DFT results

Calculations on a surface Au atom (bonded to 9 Au, and to N of the adsorbate; 0.2 Å above the adsorbate-free surface's top heavy atom; one of 2 alike) beside the adsorbed product of the step SiMe3(NMe2) → SiMe3* + NMe2* on uncovered (111) face of gold (coverage = 0.86/nm2) with RPBE ΔSCF on r2SCAN+rVV10 geometries (remark: its lab check passed, but had no case like this; the real surface's full reconstruction is left out; the product may have lower forms) yield an Au 4f7/2 BE (vs. EF, one-point calibration to experiment) of 83.47 eV and an Au 4f7/2 chemical shift referenced to the substrate's own Au 4f7/2 line of -0.47 eV.